RuCoSi2 (space group P21), (001) surface, 13.7 Å film / DFT-PBEsol / work function: 4.6 eV
Na2LiSbO4 (space group P-6m2), (11-20) surface, 7.2 Å film / DFT-PBEsol / work function: 4.3 eV
ThN, (001)-oriented film, thickness ~13 Å, Y replacing the outermost Th atoms / DFT-PBEsol (remark: doubtful) / work function: 2.0 eV
Sn₄As₃(101̄1) surface (space group R3̄m), 3.6 Å slab / DFT-PBE / work function: 4.4 eV
WMoSi₄(100) surface (space group C2/m), 7.8 Å slab / DFT (LDA) / work function: 4.6 eV
NbSiC₂(112̄0) surface (space group P6₃mc), 8.0 Å slab / DFT-PBE / work function: 3.8 eV
Nb, (110)-oriented film, around 12 Å in thickness / DFT-PBEsol / work function: 4.6 eV
LaAc3, (111) film, about 9 Å thick, with Sc for the outermost Ac / DFT-PBEsol / work function: 3.1 eV
FeCoPt₂(110) surface (space group Pmmm), 6.5 Å slab / BLYP / work function: 4.6 eV
MoTeSe, ultrathin sheet / rSCAN / work function: 4.8 eV
monoclinic Cr₃Se₄(001) surface (space group C2/m), 11.4 Å slab / DFT-PBEsol / work function: 4.8 eV
MnNiZn₂(110) surface (space group P4/mmm), 5.6 Å slab / DFT (LDA) / work function: 4.8 eV